amorphous InGaZnO4 quenched at 3 K/ps, Zn atom (bonded to 4 O; 3.37 Å from the defect) at an O vacancy (charge +2; the missing O was bonded to 1 In and 1 Ga; nearest metals In at 2.3 Å, Zn at 2.9 Å, Ga at 3.1 Å, In at 3.2 Å and In at 3.3 Å) | r²SCAN (remark: not checked against measurements; a learned potential made the glass; includes a lasting rearrangement of the glass; without the cell's charged background, about 0.2 eV higher per unit of positive charge; with the core hole its sign may differ) | initial-state Zn 1s binding-energy shift (relative to its element's mean in the defect-free film) 0.33 eV | initial-state Zn 1s binding-energy shift (relative to the same atom without the defect) 0.23 eV
SiCl3CH3_ad → CH3_ad + SiCl3_ad on NiSi(010) (Ni/Si-term., b < a < c) | r²SCAN+rVV10//rev-vdW-DF2 (remark: not checked against measurements) | reaction energy (each species adsorbed separately) -1.12 eV
gaseous Mg(EtCp)F, name: (ethylcyclopentadienyl)fluoromagnesium | binary-encounter-Bethe (BEB) theory on Hartree-Fock orbitals with an ωB97M-V threshold (remark: not checked against measurements) | total electron-impact ionization cross section at 70 eV 18.1 Å² | total electron-impact ionization cross section at 100 eV 17.8 Å² | total electron-impact ionization cross section at 200 eV 14.4 Å² | total electron-impact ionization cross section at 500 eV 8.52 Å² | total electron-impact ionization cross section at 1000 eV 5.19 Å²
cubic yttrium oxide (Ia-3, #206), nearest-neighbor Si_Y–V_O pair, charge +2, C1 symmetry, atom: the defect's Si, with 4 O as neighbours | r²SCAN | on-site force constant (stiffest axis, with all other atoms held) 37.0 eV/Å² | on-site force constant (middle axis, with all other atoms held) 34.7 eV/Å² | on-site force constant (softest axis, with all other atoms held) 31.6 eV/Å²
(101) face of alpha-cristobalite SiO2 carrying 4.9 hydroxyls per square nanometre as single silanols, N atom (in C7H12HfNO2; bonded to 2 C and Hf; accepting an H bond from O) of the adsorbed product of the step O-Hf(C5H5)(NMe2)2* + H2O2 → O-Hf(C5H5)(NMe2)(OOH)* + HNMe2 (earlier: HfCp(NMe2)3 binds at O-H and loses NMe2 as HNMe2), coverage 0.61 per nm² | r²SCAN ΔSCF on r²SCAN+rVV10 geometries (remark: not checked against measurements; the product may have lower forms) | core-level N 1s binding-energy shift (relative to N bonded to 2 C and Hf in gaseous HfCp(NMe2)3, a mean over 3 such atoms) 0.34 eV | initial-state part of the N 1s shift (relative to N bonded to 2 C and Hf in gaseous HfCp(NMe2)3, a mean over 3 such atoms) 0.84 eV | final-state (screening) part of the N 1s shift (relative to N bonded to 2 C and Hf in gaseous HfCp(NMe2)3, a mean over 3 such atoms) -0.50 eV
gas-phase dissociative ionization e⁻ + W(CO)4(NMe3) → W(CO)3(NMe3) + CO⁺ + 2 e⁻ | B2GP-PLYP-D3(BJ)//ωB97X-D3(BJ) (remark: not checked against measurements) | thermochemical threshold energy at 0 K 15.91 eV
cubic AlMo3 (Pm-3n, #223), Cr_Mo, rich limits set by the pure elements or spontaneous vacancies, ignoring other compounds | optB86b-vdW on r²SCAN geometries (remark: not checked against measurements) | solution energy (Mo-rich, Cr from bulk Cr) 0.45 eV | solution energy (Al-rich, Cr from bulk Cr) 0.15 eV
YAG (Y3Al5O12) (Ia-3d), interstitial Cr | r²SCAN with HSE06 band edges (remark: a lower state may be missing; a further charge may be stable; a charge may not be stable; the carriers may be the host's own) | highest stable charge 5 e
m-zirconia, Se_O, charge -1, spin 1/2, on the O site with 3 Zr at a mean 2.09 Å, about C1 symmetry, nucleus: Zr with 7 O at 2.06 to 2.29 Å, 3.13 Å from the atom with the most spin | DD-PBE0 on HSE06 geometries (remark: not checked against measurements) | quadrupole coupling eQVzz/h of ⁹¹Zr -7.58 MHz
cubic Cu2O (cuprous oxide) (Pn-3m, #224), nearest-neighbor Cl_O–Zn_Cu pair, charge 0, atom: Cu with 1 O at 1.93 Å, 1 Zn at 2.36 Å, 2 Cu at 2.47 to 2.58 Å and 1 Cl at 2.51 Å, 1.7 Å from the defect | r²SCAN ΔSCF (remark: such values missed their lab check, which had only other elements) | core-level Cu 2p binding-energy shift (relative to the perfect crystal) -0.13 eV | initial-state part of the Cu 2p shift (relative to the perfect crystal) -0.29 eV | final-state (screening) part of the Cu 2p shift (relative to the perfect crystal) 0.16 eV
gaseous Sc(NHMe)3, name: tris(methylamido)scandium | B2GP-PLYP-D3(BJ)//ωB97X-D3(BJ) (remark: not checked against measurements) | vertical ionization energy 8.13 eV | adiabatic ionization energy 7.57 eV
unpassivated germanium (100) in the p(2×2) tilted-dimer structure, C atom (bonded to 2 H and 2 C; one of 2 alike) of intact adsorbed BuSH, coverage 0.78 per nm² | r²SCAN+rVV10 | shortest bond length C-H 1.09 Å | longest bond length C-H 1.10 Å | shortest bond length C-C 1.52 Å | longest bond length C-C 1.53 Å | height above the adsorbate-free surface's top heavy atom 2.7 Å
SrZrO3 in the perovskite structure with 1 H_i and 1 Zr-site Y per 8 f.u., lowest arrangement found, stress-free, space group P1, pseudocubic axes a ≤ b ≤ c | PBEsol (remark: the same calculation in r2SCAN+rVV10 missed its lab check; the cell is polar, so this may be a frozen ferroelectric's response) | soft-mode frequency along a 210 cm-1 | soft-mode frequency along b 209 cm-1 | soft-mode frequency along c 65 cm-1 | soft-mode share of the ionic permittivity along a 0.23 | soft-mode share of the ionic permittivity along b 0.14 | soft-mode share of the ionic permittivity along c 0.11
porous OSG (SiCOH) with CH3/Si = 2/3 (Si27C18O45H54 cell), reaction Si-CH3 + H2S → Si-SH + CH4 of one molecule with one Si-CH3 bond, at one 1.84 Å bond picked for a low transition state, with the attacked Si bonded to 3 O and 1 C, and the leaving C to 3 H and 1 Si at angles of 111°, 111° and 111° to the bond | transition-state theory on r²SCAN+rVV10 (remark: not checked against measurements; the glass is a bond-switching model; no tunnelling or back reaction) | log10 of the prefactor in s⁻¹ (including the zero-point term, 25 °C) 12.1 | log10 of the rate constant in s⁻¹ (once the molecule is beside the bond, 400 °C) -6.8 | log10 of the rate per bond in s⁻¹ (in equilibrium with the gas at 1 bar, 400 °C) -10.7 | log10 of the prefactor in s⁻¹ (including the zero-point term, 400 °C) 11.6 | log10 of the rate constant in s⁻¹ (once the molecule is beside the bond, 900 °C) 0.9 | log10 of the rate per bond in s⁻¹ (in equilibrium with the gas at 1 bar, 900 °C) -3.7
P21/c monoclinic phase of Hf0.5Zr0.5O2 with Y dopants on 6.25% of cation sites and Ta co-dopants on 6.25%, clamped to the polar phase's (001) plane at +2% biaxial strain, in its own lowest orientation, one quasi-random Hf14Zr14Y2Ta2O64 cell | PBEsol (remark: not checked against measurements) | energy relative to the polar Pca21 film -81.1 meV per formula unit
rocksalt-structured GaN with 4.17% of its cation sites taken by Li and 8.33% by Hf, stress-free, one quasi-random Ga42Hf4Li2N48 cell | HSE06 on r²SCAN+rVV10 geometries (remark: the same calculation in r2SCAN+rVV10 missed its lab check) | energy relative to the wurtzite phase 726.6 meV per formula unit
amorphous In-Ga-Zn oxide (In:Ga:Zn = 1:4:1), Ga atom (bonded to 5 O; to 6 O without the defect; 2.34 Å from the defect) at an O vacancy holding one H (charge +1; as H on metal; the missing O was bonded to 1 In, 2 Ga and 1 Zn; nearest metals Ga at 1.8 Å, Zn at 2.1 Å, Ga at 2.3 Å, In at 2.4 Å and Ga at 3.5 Å) | r²SCAN (remark: not checked against measurements; a learned potential made the glass; without the cell's charged background, about 0.2 eV higher per unit of positive charge; with the core hole its sign may differ) | initial-state Ga 1s binding-energy shift (relative to its element's mean in the defect-free film) 0.27 eV | initial-state Ga 1s binding-energy shift (relative to the same atom without the defect) 0.37 eV
H_i in the interfacial region of GeO2 on Ge(001), 7.7 Å into the Ge from interface 2, bonded to 2 Ge at charge +1, bonded to 1 Ge at charge -1 | r²SCAN (remark: one site in one model; a metastable level in HSE06; the same calculation in HSE06 missed its lab check) | transition level above valence band of Ge (+1/0) 0.23 eV
amorphous Ga-Zn mixed oxide with a molar Ga-to-Zn ratio of 5:1, Ga atom (bonded to 5 O; to 6 O without the defect; 3.89 Å from the defect) at an O vacancy (charge +2; the missing O was bonded to 3 Ga; nearest metals Ga at 1.7 Å, Ga at 2.4 Å, Ga at 2.7 Å, Ga at 2.9 Å and Ga at 3.2 Å) | LAK on r²SCAN geometries (remark: such values missed their lab check; a learned potential made the glass) | quadrupole coupling C_Q of ⁷¹Ga -20.0 MHz
clean (110)-oriented AlAs surface, reaction Te (adatom) + As (top layer) → Te (top layer) + As (adatom) (incorporation of an adatom), 1.36 nm² cell | HSE06-D3(BJ)//r²SCAN+rVV10 (remark: not checked against measurements) | incorporation energy (negative if favourable) 0.00 eV
Si0.5Ge0.5(100)-(2×1), with one H on each dimer atom, then modified (added HCl: 3.3 per nm²), recoil ejection of GeHSiCl3 from the surface, kick along the outward normal to the group GeHSiCl3 as a whole, which has 1 Ge-Ge and 1 Ge-Si bonds to the surface and whose Ge lies 3.46 Å below the highest atom, 1.22 nm² cell at 0 K, one trajectory after a recoil of 9.963 eV | r²SCAN molecular dynamics | gain in potential energy (at 18.39 fs) 0.72 eV | gain in potential energy (at 35.99 fs) 1.82 eV | gain in potential energy (at 55.79 fs) 3.04 eV | gain in potential energy (at 90.99 fs) 4.95 eV | gain in potential energy (at 126.19 fs) 5.93 eV | gain in potential energy (at 137.19 fs) 6.14 eV
NH2/OH/NH-terminated a-Si2N2O (1.7, 3.4 and 3.4 groups/nm², respectively), etch step (*NH)(*O)SiF2 + HF(g) → (*NH)SiF3 + *OH (HF breaking the Si-O back bond; once the site has reacted with 1 HF), at the Si that starts bonded to F at 1.58, F at 1.60, O at 1.62 and N at 1.68 Å, whose 1.62 Å bond breaks, 1.18 nm² cell | transition-state theory on rev-vdW-DF2//r²SCAN+rVV10 (remark: r2SCAN+rVV10 missed its lab check on barriers; a higher saddle may lie on the way; its edge-sharing tetrahedra may be unusually reactive; one patch of a glass that a learned potential made; one site of one small amorphous model; the surface is metastable, as it has a lower form) | log10 of the rate of crossing the barrier in s⁻¹ (from the gas at 1 Torr, per free site, 250 °C) -6.0 | log10 of the rate of crossing the barrier in s⁻¹ (from the gas at 1 Torr, per free site, 600 °C) -2.8 | log10 of the rate constant of crossing the barrier in s⁻¹ (from the adsorbed state, 25 °C) -18.0 | log10 of the rate constant of crossing the barrier in s⁻¹ (from the adsorbed state, 250 °C) -5.0 | log10 of the rate constant of crossing the barrier in s⁻¹ (from the adsorbed state, 600 °C) 1.9
amorphous SiO2 with an orthorhombic Hf0.5Zr0.5O2(100) overlayer, Zr atom (bonded to 6 O at 2.09 to 2.44 Å and 1 Cl at 2.45 Å; bonded to the added Cl; 1.8 Å into the orthorhombic Hf0.5Zr0.5O2 from the interface) at an O vacancy with added Cl (charge -1; 0.6 Å into the orthorhombic Hf0.5Zr0.5O2 from the interface) in a stack | PBEsol ΔSCF on HSE06 geometries (remark: atoms' shifts narrowly missed their lab check; one small model of the interface; the alloy is an ordered stand-in) | core-level Zr 3d binding-energy shift (relative to the same atom without the defect) -1.70 eV | initial-state part of the Zr 3d shift (relative to the same atom without the defect) -0.89 eV | final-state (screening) part of the Zr 3d shift (relative to the same atom without the defect) -0.81 eV
4H-SiC (P63mc), Cl on C's site next to interstitial F, on the hexagonal site of C, net spin 0 μB at charge 0 and 1 μB at charge -1, in a metastable form at charge 0 | HISS | mass-weighted displacement ΔQ between the charge states (0/-1) 1.70 amu^½ Å | largest displacement of an atom between the charge states (0/-1) 0.27 Å